compound & symmetry & case & theory & remark & result \\
\hline
Mg$_{3}$NbCo$_{8}$ & P3m1 & - & r2SCAN+rVV10 & - & density of electronic states g(E) within roughly 0.4 eV on either side of the Fermi level 0.848 states/eV per atom; spin polarisation in the vicinity of the Fermi level -49.08 %; largest on-site spin moment 1.853 μ_B \\
Zr$_{2}$Ti$_{3}$NbN$_{6}$ & Pm & - & WC & - & density of electronic states g(E) within roughly 0.4 eV on either side of the Fermi level 0.393 states/eV per atom \\
Au$_{8}$Cu$_{3}$ & C2/m & neutral missing Cu atom (next to 12 Au), 33-atom cell & HSE & - & density of electronic states g(E) within roughly 0.4 eV on either side of the Fermi level 0.238 states/eV per atom \\
ScTe (scandium monotelluride) & P6$_{3}$/mmc & W-on-Sc substitution, 25% W & r²SCAN & - & density of electronic states g(E) within roughly 0.4 eV on either side of the Fermi level 0.625 states/eV per atom \\
K$_{3}$Ta$_{2}$PbO$_{9}$ & P$\bar{3}$m1 & - & AM05 & - & density of electronic states g(E) within roughly 0.4 eV on either side of the Fermi level 0.448 states/eV per atom \\
La5AuSn2 & Pbam & Ge substituting for Sn, 1 in 8 & r²SCAN & - & density of electronic states g(E) within roughly 0.4 eV on either side of the Fermi level 0.883 states/eV per atom \\
La$_{2}$AsSe & P4/mmm & - & DFT-LDA & - & density of electronic states g(E) within roughly 0.4 eV on either side of the Fermi level 0.346 states/eV per atom \\
Mg$_{3}$Y$_{3}$Au$_{2}$Cu & P31m & neutral Mg on the Y site, 27-atom cell & HSEsol & - & density of electronic states g(E) within roughly 0.4 eV on either side of the Fermi level 0.620 states/eV per atom \\
L12 Au$_{3}$Cu & - & Zn-on-Au substitution, 1 in 24 & GGA-PBEsol & - & density of electronic states g(E) within roughly 0.4 eV on either side of the Fermi level 0.305 states/eV per atom \\
Hf$_{5}$Pd$_{3}$ & P4/mmm & Au-on-Pd substitution (site 1 of 2), 1 in 12 & GGA-PBEsol & doubtful: the average over energy may be far from the value at the Fermi level itself, and can even change the other way & density of electronic states g(E) within roughly 0.4 eV on either side of the Fermi level 0.783 states/eV per atom \\
Ti$_{2}$W & P$\bar{3}$m1 & - & GGA-PBEsol & - & density of electronic states g(E) within roughly 0.4 eV on either side of the Fermi level 1.368 states/eV per atom \\
BaMoO$_{3}$ & P6$_{3}$/mmc & Bi-on-Mo substitution, 1 in 8 & r2SCAN+SOC & - & density of electronic states g(E) within roughly 0.4 eV on either side of the Fermi level 0.358 states/eV per atom \\
TaNb3V2C3 & P3m1 & neutral V vacancy (site 1 of 2), 36-atom cell & HSE & - & density of electronic states g(E) within roughly 0.4 eV on either side of the Fermi level 0.331 states/eV per atom \\
CaNbSi$_{2}$O$_{7}$ & C2 & neutral interstitial O, 33-atom cell & v2-sregTM & - & density of electronic states g(E) within roughly 0.4 eV on either side of the Fermi level 0.394 states/eV per atom \\
MgZrIn6 & P4/mmm & Ag substituting for Mg, 1 in 4 & GGA-PBEsol & - & density of electronic states g(E) within roughly 0.4 eV on either side of the Fermi level 0.474 states/eV per atom \\
MgRh$_{2}$ & Fd$\bar{3}$m & - & MS0 & - & density of electronic states g(E) within roughly 0.4 eV on either side of the Fermi level 0.885 states/eV per atom \\
CoMoP$_{2}$ & P6$_{3}$/mmc & neutral Mo on the P site, 32-atom cell & r²SCAN & - & density of electronic states g(E) within roughly 0.4 eV on either side of the Fermi level 0.365 states/eV per atom \\
La$_{2}$AgAl$_{7}$ & P$\bar{4}$m2 & Sn-on-Al substitution (site 2 of 5), 1 in 28 & MGGAC & - & density of electronic states g(E) within roughly 0.4 eV on either side of the Fermi level 0.333 states/eV per atom \\
A15 Nb$_{3}$Si & - & In-on-Si substitution, 1 in 16 & GGA-PBEsol & - & density of electronic states g(E) within roughly 0.4 eV on either side of the Fermi level 1.048 states/eV per atom \\
ScRh$_{2}$CoB & P4/mmm & neutral Sc on the Co site, 30-atom cell & GGA-PBEsol & - & density of electronic states g(E) within roughly 0.4 eV on either side of the Fermi level 0.497 states/eV per atom; spin polarisation in the vicinity of the Fermi level -24.51 %; M$_{tot}$ per cell 1.838 μ_B; largest on-site spin moment 0.493 μ_B \\
Au$_{8}$Cu$_{4}$Bi & C2/m & neutral missing Au atom (site 2 of 4), 26-atom cell & r2SCAN+SOC & - & density of electronic states g(E) within roughly 0.4 eV on either side of the Fermi level 0.355 states/eV per atom \\
TiAgCuAl & P4mm & - & r²SCAN & - & density of electronic states g(E) within roughly 0.4 eV on either side of the Fermi level 0.625 states/eV per atom \\
Mn3PtN & P-4m2 & neutral He interstitial, 40-atom cell & r²SCAN & - & density of electronic states g(E) within roughly 0.4 eV on either side of the Fermi level 0.409 states/eV per atom; spin polarisation in the vicinity of the Fermi level -3.37 %; M$_{tot}$ per cell 1.208 μ_B; largest on-site spin moment 3.472 μ_B \\
Si$_{6}$CSn$_{4}$Ge & P1 & As-on-Sn substitution (site 2 of 4), 1 in 12 & GGA-PBEsol & - & density of electronic states g(E) within roughly 0.4 eV on either side of the Fermi level 0.162 states/eV per atom \\
YRh$_{2}$GaSi & P4/nmm & neutral missing Si atom, 30-atom cell & HSE & - & density of electronic states g(E) within roughly 0.4 eV on either side of the Fermi level 0.414 states/eV per atom \\
La$_{3}$Ni$_{2}$IrZn$_{3}$ & P$\bar{6}$ & - & GGA-PBEsol & - & density of electronic states g(E) within roughly 0.4 eV on either side of the Fermi level 0.644 states/eV per atom; ΔE$_{mix}$ vs. P$\bar{6}$2m LaIrZn and P$\bar{6}$2m LaNiZn -7.714 meV atom⁻¹ \\
Ti$_{5}$Si$_{3}$ (pentatitanium trisilicide) & P6$_{3}$/mcm & W-on-Si substitution, 1 in 12 & r²SCAN & - & density of electronic states g(E) within roughly 0.4 eV on either side of the Fermi level 0.722 states/eV per atom \\
CaLa$_{2}$SnN & P4/mmm & - & r2SCAN-L & - & density of electronic states g(E) within roughly 0.4 eV on either side of the Fermi level 0.483 states/eV per atom \\
Ag$_{6}$InSn & P$\bar{6}$m2 & neutral Sn on the Ag site (site 1 of 2), 24-atom cell & GGA-PBEsol & doubtful & density of electronic states g(E) within roughly 0.4 eV on either side of the Fermi level 0.295 states/eV per atom \\
Hf$_{2}$Ti$_{2}$VSe$_{10}$ & - & free-standing 2D crystal & HSE & doubtful: the cell isn't fully relaxed & density of electronic states g(E) within roughly 0.4 eV on either side of the Fermi level 0.161 states/eV per atom; spin polarisation in the vicinity of the Fermi level 31.12 %; largest on-site spin moment 1.771 μ_B \\
HfFePd$_{6}$ & P6$_{3}$/mmc & Pt-on-Pd substitution (site 2 of 2), 1 in 24 & r2SCAN+rVV10 & - & density of electronic states g(E) within roughly 0.4 eV on either side of the Fermi level 0.453 states/eV per atom; spin polarisation in the vicinity of the Fermi level -21.00 %; M$_{tot}$ per cell 17.05 μ_B; largest on-site spin moment 3.666 μ_B \\
Fe$_{3}$Pd$_{5}$ & Cmmm & - & LAK & - & density of electronic states g(E) within roughly 0.4 eV on either side of the Fermi level 0.604 states/eV per atom; spin polarisation in the vicinity of the Fermi level -63.11 %; largest on-site spin moment 3.406 μ_B \\